Li2AcBS4 in I-42m, (100) surface, 6.3 Å film by r2SCAN => ionization energy 6.19 eV
ordered Li₃As₀.₅Sb₀.₅ in No. 187, (112̄0)-oriented surface, 11.2 Å thick film by r2SCAN => ionization energy 4.33 eV
Bi₄Sb₂S₂Te₇, nanosheet by PBEsol (remark: doubtful) => ionization energy 5.36 eV
Lu₂ZrO₅ in No. 63, (001)-oriented surface, 10.7 Å thick film by HSE06 => ionization energy 5.55 eV
ordered Sn₀.₅Ge₀.₅Te in No. 43, (100)-oriented surface, 19.4 Å thick film by SCAN => ionization energy 4.57 eV
PbB₂Se₄ in No. 97, (100)-oriented surface, 7.4 Å thick film by r²SCAN+rVV10 => ionization energy 5.79 eV
ordered YCuGe₀.₅Sn₀.₅ in No. 156, (112̄0)-oriented surface, 4.4 Å thick film by r2SCAN => ionization energy 3.49 eV
ordered Cd₀.₅Hg₀.₅S₀.₂₅Se₀.₇₅ in No. 156, (112̄0)-oriented surface, 8.6 Å thick film by HSE06 => ionization energy 6.28 eV